First-principles data

Formula, System, Functional, Density of states N(E) averaged over approximately EF ± 0.2 eV [states/eV per atom]
CaAgCuSi₂, "thin film exposing the (100) face, about 8 Å thick, with Zn for the outermost Ag", r2SCAN, 0.354